Computed values

When Y4Ir3Pd in P4/mmm is calculated with HSE06, the mean density of states in a window of roughly ±0.2 eV centred on E_F is 0.347 states/eV per atom, the G_H is 48.42 GPa, the Hill-averaged Young's modulus is 128.9 GPa, the elastic modulus C11 is 192.3 GPa, the elastic modulus C12 is 89.19 GPa and the elastic modulus C13 is 95.10 GPa.